Computed values

At the GFN1-xTB (tight binding) level, rock salt titanium nitride in Fm-3m, #225 (+1.8% shear strain between [110] and [001]) shows a frequency of the lowest Γ-point optical mode (negative values denote imaginary frequencies) of 288.3 cm^-1.
According to MACE-MPA-0 (machine-learned potential), Na4VSiF12 in R-3m, #166 has a frequency of the lowest Γ-point optical mode (negative values denote imaginary frequencies) of -124.5 cm^-1.
At the DFT (PBE) level, Ga3Al2As3Sb2 in I-4m2 (at 6 GPa) shows a frequency of the lowest Γ-point optical mode (negative values denote imaginary frequencies) of 45.25 cm^-1.
According to DFT (PBE), ordered In0.5Ga0.5Sb in R-3m, #166 has a frequency of the lowest Γ-point optical mode (negative values denote imaginary frequencies) of 60.91 cm^-1.
According to AM05, epsilon-cobalt monosilicide has a frequency of the lowest Γ-point optical mode (negative values denote imaginary frequencies) of 215.0 cm^-1.
According to MACE-MPA-0 (machine-learned potential), Mn3Cd3O8 in C2/m, #12 has a frequency of the lowest Γ-point optical mode (negative values denote imaginary frequencies) of -246.9 cm^-1.
At the EAM (force field) level, Fe2CoPt3Ni2 in Pmmm, #47 shows a frequency of the lowest Γ-point optical mode (negative values denote imaginary frequencies) of 82.43 cm^-1.
According to PET-OMAD-S (machine-learned potential), HfTi2N3 in P-3m1 has a frequency of the lowest Γ-point optical mode (negative values denote imaginary frequencies) of 139.7 cm^-1.
According to rigid-ion Morse (force field), CaSrSn2O6 in P4/mmm has a frequency of the lowest Γ-point optical mode (negative values denote imaginary frequencies) of -156.7 cm^-1.
At the DFT (PBE) level, half-Heusler HfNiSi (-2.25% biaxial strain in the (001) plane, other dimensions held) shows a frequency of the lowest Γ-point optical mode (negative values denote imaginary frequencies) of 251.0 cm^-1.
At the DFT (PBE) level, a sheet of ordered HfS1.5Se0.5 (+3% uniaxial strain in its plane, at right angles to a shortest lattice vector, other dimensions held) shows a frequency of the lowest Γ-point optical mode (negative values denote imaginary frequencies) of 49.23 cm^-1.
According to DFT (r2SCAN), stannite copper cadmium tin selenide has a frequency of the lowest Γ-point optical mode (negative values denote imaginary frequencies) of 47.89 cm^-1.
At the rev-vdW-DF2 level, ordered GaTe0.5Se0.5 in P3m1, #156 shows a frequency of the lowest Γ-point optical mode (negative values denote imaginary frequencies) of 22.20 cm^-1.
According to MACE-MPA-0 (machine-learned potential), K2ZnZrO4 in F-43m, #216 has a frequency of the lowest Γ-point optical mode (negative values denote imaginary frequencies) of -171.1 cm^-1.
According to PBE+D3, Cd3SSeTe in P3m1, #156 has a frequency of the lowest Γ-point optical mode (negative values denote imaginary frequencies) of 18.21 cm^-1.
According to PET-OMAD-S (machine-learned potential), cubic strontium titanate (+2.4% biaxial strain in the (110) plane) has a frequency of the lowest Γ-point optical mode (negative values denote imaginary frequencies) of -191.5 cm^-1.
At the rVV10 level, ordered GeS0.5Se0.5 in Pmn2_1, #31 (at 1.5 GPa) shows a frequency of the lowest Γ-point optical mode (negative values denote imaginary frequencies) of 36.85 cm^-1.
At the PET-OMat-S+D3(BJ) (machine-learned potential) level, ordered BiAsSe1.5Te1.5 in Cm, #8 shows a frequency of the lowest Γ-point optical mode (negative values denote imaginary frequencies) of 24.69 cm^-1.
At the DFT (LDA) level, ordered Ta0.5Nb0.5P in Imm2, #44 shows a frequency of the lowest Γ-point optical mode (negative values denote imaginary frequencies) of 165.3 cm^-1.
At the DFT (PBEsol) level, half-Heusler lithium zinc phosphide shows a frequency of the lowest Γ-point optical mode (negative values denote imaginary frequencies) of 236.0 cm^-1, a mean clamped-ion dielectric constant of 9.997, a zero-frequency electronic refractive index (directional average) of 3.162 and a Δn (n_e − n_o) of 0.000.
At the PET-MAD-S 1.6 (machine-learned potential) level, ZrNbSi4 in Amm2, #38 shows a frequency of the lowest Γ-point optical mode (negative values denote imaginary frequencies) of 132.1 cm^-1.
According to PET-MAD-S 1.6 (machine-learned potential), CdZnSe2 in P-4m2 has a frequency of the lowest Γ-point optical mode (negative values denote imaginary frequencies) of 55.61 cm^-1.
According to AM05, Cd3PbSe4 in Amm2, #38 has a frequency of the lowest Γ-point optical mode (negative values denote imaginary frequencies) of 17.15 cm^-1.
At the PET-OMat-S (machine-learned potential) level, Ta5VC6 in C2/m, #12 shows a frequency of the lowest Γ-point optical mode (negative values denote imaginary frequencies) of -67.99 cm^-1.